Simulation summary

compound  case  theory  remark  lg of the substrate-to-substrate uptake rate ratio, Ru(0001) divided by SiO2, T = 150 °C  lg of the substrate-to-substrate uptake rate ratio, Ru(0001) divided by SiO2, T = 250 °C  lg of the substrate-to-substrate uptake rate ratio, Ru(0001) divided by SiO2, T = 350 °C
pair of bare Ru(0001) and, as its reference, amorphous SiO2 with 4.1 OH/nm²  initial uptake of pentakis(dimethylamido)tantalum with no inhibitor, P_prec = 10 Pa  transition-state theory on rev-vdW-DF2//r2SCAN+rVV10 (no better than guessing on published processes)  this method missed its lab check on sticking probabilities; first steps on ideal surfaces, not a film's selectivity; one patch of a glass that a learned potential made; the slab has a lower form; this approach missed its lab check on selectivity; uptake on Ru(0001) may be too high  0.0  0.0  0.0